DFT results

ωB97M-V/SMD//B3LYP-D4 with no outer waters predicts that aqueous [Zr(H3SiO4)(OH)(H2O)6]²⁺ (dodecahedral, singlet, ligand bound by 1 O, protonated at O ×3; ligand, in any protonation state: silicate) has an intrinsic atomic orbital charge on Zr of 1.77 e, an intrinsic atomic orbital charge on the H3SiO4 ligand of -0.43 e, a mean intrinsic atomic orbital charge per water ligand of 0.18 e, an intrinsic atomic orbital charge on the hydroxide ligand of -0.43 e and an intrinsic atomic orbital charge on the most positive H of 0.442 e. transition-state theory on r²SCAN+rVV10 predicts that the reaction Hf(NEtMe)4 → Hf(NEtMe)3* + NEtMe* (with further changes of bonds; Hf(NEtMe)4 = tetrakis(ethylmethylamido)hafnium) on (0001) surface of wurtzite CoO bearing 5.7 bridging OH groups per square nanometre, representing cobalt native oxide (1.40 nm² surface unit cell, gas-phase pressure of 10 Pa) (remark: this method missed its lab check on sticking probabilities; a higher saddle may lie on the way; includes a rearrangement of the surface; other bonds change too; the product can fall back, so it assumes a further step that takes 1 s; with estimated vibrations) has a log10 of the net rate per site in s⁻¹, ignoring competing reactions (150 °C) of 3.2, a log10 of the net rate per site in s⁻¹, ignoring competing reactions (250 °C) of 3.6, a log10 of the net rate per site in s⁻¹, ignoring competing reactions (350 °C) of 2.4 and a log10 of the net rate per site in s⁻¹, ignoring competing reactions (450 °C) of -0.5. HSE06 (relaxed in HSE06) gives the O-site F dopant in low-density a-InGaZnO4 (5.24 g/cc) (original site bonds O–Ga 1.91 Å, O–Zn 1.95 Å, O–In 2.17 Å, EF = E_CBM, chemical potentials from ½F2 and ½O2) (remark: a learned potential made the glass; not checked against measurements; one site in one model) a formation energy (charge +1) of -0.42 eV and a formation energy (charge -1) of -0.31 eV. PBE0-D3(BJ)//ωB97X-D3(BJ) gives gaseous InH3(NH3) (name: amminetrihydridoindium) (remark: not checked against measurements) a vertical ionization energy of 9.44 eV, an adiabatic ionization energy (the cation is in loosely held pieces) of 7.75 eV, an adiabatic electron affinity (the anion is in loosely held pieces) of 0.08 eV and an anion vertical detachment energy (the anion is in loosely held pieces) of 1.42 eV. optB88-vdW//rev-vdW-DF2 predicts that the reaction CH2(a) → CH(a) + H(a) on Al-terminated γ-TiAl(110) (remark: the same calculation in rev-vdW-DF2 missed its lab check) has an activation barrier from the adsorbed reactant of 0.48 eV. rev-vdW-DF2 predicts that a pseudomorphic Ag overlayer on bare WC(0001)-W (remark: the same calculation in r2SCAN+rVV10 missed its lab check on wetting) has an energy per atom to add monolayer 1 from the unstrained bulk metal (negative if it wets) of -0.41 eV, an energy per atom to add monolayer 2 from the unstrained bulk metal of -0.08 eV, an energy per atom to add monolayer 3 from the unstrained bulk metal of -0.08 eV, a change in surface energy from the first monolayer, against the bulk metal of -0.90 J/m² and a binding energy per atom of the first monolayer against free atoms (positive if bound) of 3.18 eV. RPBE gives cubic ruthenium monoaluminide (Pm-3m) (under (112)[-1-11] shear, all other stress components relaxed) (remark: not checked against measurements; in r2SCAN an instability sets in before the peak) an engineering shear strain at the peak stress of 22.5 %. ωB97M-V//r²SCAN+rVV10 gives Si(nPr)Cl3 adsorbed on hydroxylated monoclinic HfO2(-111), with 2.3 terminal OH and 2.3 bridging OH per nm² (molecular adsorption, coverage 0.76 nm⁻²) (remark: not checked against measurements; at best metastable, as a reacted form is lower in r2SCAN+rVV10) an adsorption energy (negative if bound) of -1.51 eV.